Calculated properties

formula  functional  remark  result
SiClCH₃* → CH₃* + SiCl* on Ir(111)  harmonic transition-state theory on RPBE//rev-vdW-DF2  -  log10 of the rate constant of the forward reaction in s⁻¹ at 200 °C 5.7; log10 of the rate constant of the forward reaction in s⁻¹ at 300 °C 6.9; log10 of the rate constant of the forward reaction in s⁻¹ at 400 °C 7.7; common logarithm of the rate constant of the back reaction in s⁻¹ per site, at 300 °C and unit coverages 5.8
the reaction CH2C(O)CHCHC(CC)CC* + O* → CH2C(O)CHCC(CC)CC* + OH* on Ru(10-11)  harmonic transition-state theory on optB88-vdW//rev-vdW-DF2  the same calculation in rev-vdW-DF2 missed its lab check on barriers  log10(k$_f$/s⁻¹) at 200 °C, per site at unit coverages -7.8; log10(k$_f$/s⁻¹) at 300 °C, per site at unit coverages -4.1; log10(k$_f$/s⁻¹) at 400 °C, per site at unit coverages -1.5; common logarithm of the rate constant of the back reaction in s⁻¹ per site, at 300 °C and unit coverages 1.3